crystal & space group & theory & single-crystal elastic constant C33 [GPa] & single-crystal elastic constant C44 [GPa] & ν (Hill average) & polycrystalline longitudinal sound velocity [km s⁻¹] & shear sound speed (polycrystalline) [km s⁻¹] & Θ$_{D}$ (elastic) [K] \\
\hline
O8 Si1 Ti1 Zr2 & I$\bar{4}$m2, no. 119 & PBE & 398.9 & 53.78 & 0.337 & 8.029 & 3.985 & 583.4 \\